{"formula": "triclinic AgCrF6", "sg": "P-1, triclinic", "xc": "r2SCAN+U shifted to the HSE06 gap", "refractive index at 589 nm in a direction 12° from the b axis": 1.98, "n at 589 nm along the indicatrix axis 39° from the crystallographic c axis": 2.11, "principal refractive index at 589 nm (50° from a)": 2.26}
{"formula": "triclinic C9H18Cl4N3O2P3", "sg": "P-1, triclinic", "xc": "r2SCAN+rVV10 shifted to the HSE06 gap", "principal refractive index at 589 nm (41° from a)": 1.65, "refractive index at 589 nm in a direction 52° from the b axis": 1.66, "n at 589 nm along the indicatrix axis 43° from the crystallographic c axis": 1.67}